Q: What does r2SCAN+rVV10 give for BCl3 on fluorinated wurtzite ZnO(10-10) with 11.9 F/nm² (coverage 0.75 × 10¹⁴ cm⁻², molecular state) (remark: the surface is metastable, as it has a lower form; at best metastable, as a reacted form is lower in r2SCAN+rVV10; a bond of the surface opens)?
A: The net Bader charge of the adsorbate is 0.21 e and the adsorption-induced change in vacuum level, ΔE_vac is 0.12 eV.

Task: estimate the rev-vdW-DF2 result for CCHCC/Mo(110).
Answer: net Bader charge of the adsorbate -2.01 e, work function change upon adsorption at one adsorbate per 1.12 nm² -0.03 eV and maximum harmonic vibrational wavenumber of the adsorbate 3008 cm⁻¹

Q: What does r2SCAN+rVV10 give for BuOH adsorbed on β-Si3N4(0001) with 6.0 NH2 and 6.0 NH per nm² (coverage 0.67 × 10¹⁴ cm⁻², molecular state)?
A: The net Bader charge of the adsorbate is -0.05 e and the adsorption-induced change in vacuum level, ΔE_vac is 0.19 eV.

Q: What does r2SCAN+rVV10 give for SiCl4 adsorbed on hydroxylated α-Al2O3(0001), with 15.3 bridging OH per nm² (coverage 0.73 per nm², intact)?
A: The net Bader charge of the adsorbate is 0.01 e and the adsorption-induced change in vacuum level, ΔE_vac is -0.01 eV.

Task: estimate the rev-vdW-DF2 result for Ta((CH3)3CN)(N(CH3)2) adsorbed on Al-terminated Al3Ta(110).
Answer: net Bader charge of the adsorbate -1.15 e, work function change upon adsorption at one adsorbate per 1.4 nm² -0.66 eV and maximum harmonic vibrational wavenumber of the adsorbate 3008 cm⁻¹

Task: estimate the r2SCAN+rVV10 result for HfCp2Cl2 adsorbed on hydroxylated monoclinic ZrO2(-111), with 4.5 bridging OH per nm² (coverage 0.75 per nm², intact) (remark: partly dissociated, with a bond stretched by over 18%; at best metastable, as a reacted form is lower in r2SCAN+rVV10; a bond of the surface opens).
Answer: net Bader charge of the adsorbate -0.01 e and adsorption-induced change in vacuum level, ΔE_vac -0.53 eV

Q: What does rev-vdW-DF2 give for atomic H on Si-precovered Ir(111) (16.5 Si/nm²) (surface cell area 1.03 nm²) (remark: the layer has a lower arrangement that the search missed; the layer is metastable)?
A: The net Bader charge of the adsorbate is -0.61 e, the adsorption-induced work function shift Δφ is -0.09 eV and the maximum harmonic vibrational wavenumber of the adsorbate is 2054 cm⁻¹.

Task: estimate the rev-vdW-DF2 result for adsorbed atomic P on Si-terminated IrSi(011) (cell with b < a < c).
Answer: net Bader charge of the adsorbate -0.55 e, work function change upon adsorption at one adsorbate per 1.57 nm² 0.01 eV and maximum harmonic vibrational wavenumber of the adsorbate 315 cm⁻¹

Task: estimate the r2SCAN+rVV10 result for acetic acid adsorbed on TiN(111), with a full layer of O in the places of the next N (coverage 1.08 × 10¹⁴ cm⁻², molecular state) (remark: an idealized termination; at best metastable, as a reacted form is lower in r2SCAN+rVV10; a bond of the surface opens).
Answer: net Bader charge of the adsorbate 0.09 e and ΔWF on adsorption -2.38 eV

Task: estimate the rev-vdW-DF2 result for Ru(CO)4 adsorbed on Ru(0001) precovered with 7.9 O per nm² (1.02 nm² cell).
Answer: net Bader charge of the adsorbate -0.23 e, adsorption-induced work function shift Δφ -0.09 eV and maximum harmonic vibrational wavenumber of the adsorbate 2058 cm⁻¹

Task: estimate the r2SCAN+rVV10 result for H2S adsorbed on GaN(0001), with H on three in four of the top Ga atoms (coverage 0.95 × 10¹⁴ cm⁻², molecular state) (remark: the slab has an unscreened polarization field).
Answer: net Bader charge of the adsorbate 0.13 e and adsorption-induced change in vacuum level, ΔE_vac -0.61 eV

Task: estimate the r2SCAN+rVV10 result for MeOH adsorbed on bare NiSi(010), in the setting Pnma, whose b is the shortest axis (coverage 0.89 × 10¹⁴ cm⁻², molecular state) (remark: the thin slab distorts; the surface is metastable, as it has a lower form).
Answer: net Bader charge of the adsorbate -0.14 e and ΔWF on adsorption -0.72 eV

Q: What does rev-vdW-DF2 give for adsorbed CH3N on Si-terminated CoSi2(111)?
A: The net Bader charge of the adsorbate is -1.02 e, the work function change upon adsorption at one adsorbate per 1.12 nm² is -0.43 eV and the maximum harmonic vibrational wavenumber of the adsorbate is 2975 cm⁻¹.

Task: estimate the r2SCAN+rVV10 result for H2O adsorbed on bare Ge(111), with adatoms and rest atoms (2×2) (coverage 0.60 per nm², intact).
Answer: net Bader charge of the adsorbate -0.02 e and adsorption-induced change in vacuum level, ΔE_vac -0.08 eV

Q: What does rev-vdW-DF2 give for adsorbed Ni(CH2CCH2) on Si-terminated NiSi2(111)?
A: The net Bader charge of the adsorbate is -1.35 e, the work function change upon adsorption at one adsorbate per 1.15 nm² is -0.37 eV and the maximum harmonic vibrational wavenumber of the adsorbate is 3095 cm⁻¹.

Task: estimate the rev-vdW-DF2 result for CCNC* on Al/Co-terminated CoAl(110).
Answer: net Bader charge of the adsorbate -1.61 e, work function change upon adsorption at one adsorbate per 0.91 nm² 0.34 eV and maximum harmonic vibrational wavenumber of the adsorbate 1765 cm⁻¹

Q: What does r2SCAN+rVV10 give for ZrCp(NMe2)3 adsorbed on bare W(110) (coverage 0.88 × 10¹⁴ cm⁻², molecular state)?
A: The net Bader charge of the adsorbate is -0.50 e and the ΔWF on adsorption is -1.82 eV.

Task: estimate the rev-vdW-DF2 result for H2O on Al-terminated RuAl(100) with 20.5 O atoms per nm² preadsorbed (surface cell area 1.07 nm²) (remark: the surface itself rearranges; the layer has a lower arrangement that the search missed; may include a further rebuilding of the surface).
Answer: net Bader charge of the adsorbate -0.04 e, adsorption-induced work function shift Δφ -0.52 eV and maximum harmonic vibrational wavenumber of the adsorbate 3622 cm⁻¹

Q: What does rev-vdW-DF2 give for CNH2/Cu(111)?
A: The net Bader charge of the adsorbate is -0.26 e, the work function change upon adsorption at one adsorbate per 0.9 nm² is -1.03 eV and the maximum harmonic vibrational wavenumber of the adsorbate is 3461 cm⁻¹.

Q: What does rev-vdW-DF2 give for adsorbed CH2CHCH2 on CoSi(100) (mixed Co/Si termination, 15.4 Si/nm² preadsorbed) (surface cell area 1.17 nm²) (remark: the surface itself rearranges; the layer rearranges into a higher form than its reference, and a lower one may exist)?
A: The net Bader charge of the adsorbate is -1.78 e, the adsorption-induced work function shift Δφ is -0.38 eV and the maximum harmonic vibrational wavenumber of the adsorbate is 2962 cm⁻¹.

Task: estimate the r2SCAN+rVV10 result for PH3 on 1 ML Cl-capped Si(111) (one Cl atop each top Si) (coverage 0.87 × 10¹⁴ cm⁻², molecular state).
Answer: net Bader charge of the adsorbate 0.01 e and adsorption-induced change in vacuum level, ΔE_vac -0.03 eV

Task: estimate the r2SCAN+rVV10 result for adsorbed ZrCl4 on a bare α-MoO3 (010) surface (coverage 0.77 × 10¹⁴ cm⁻², molecular state).
Answer: net Bader charge of the adsorbate 0.06 e and adsorption-induced change in vacuum level, ΔE_vac 0.47 eV

Task: estimate the rev-vdW-DF2 result for CH3CH(C)NCHCNCCH2/Ni(111).
Answer: net Bader charge of the adsorbate -1.27 e, work function change upon adsorption at one adsorbate per 0.85 nm² -0.84 eV and maximum harmonic vibrational wavenumber of the adsorbate 3051 cm⁻¹

Q: What does rev-vdW-DF2 give for CH2 adsorbed on Ru/Si-terminated CsCl-type RuSi(110)?
A: The net Bader charge of the adsorbate is -0.96 e, the work function change upon adsorption at one adsorbate per 0.97 nm² is -0.26 eV and the maximum harmonic vibrational wavenumber of the adsorbate is 2989 cm⁻¹.